Computed values

formula, space group, functional, result
CaGa5Ni2, Immm, r²SCAN, nearest neighbours (Ni–Ga) 2.27 Å; nearest neighbours (Ca–Ni) 3.22 Å
BBr2H2N, Cmc2_1, r2SCAN+rVV10, nearest neighbours (N–H) 1.03 Å; nearest neighbours (B–N) 1.56 Å; nearest neighbours (B–Br) 2.02 Å